## Cd4Te3S [P-43m]
DFT-PBE results
remark: doubtful: it includes the strain energy of another functional's geometry
mixing enthalpy with respect to F-43m CdS and F-43m CdTe: 26.94 meV/atom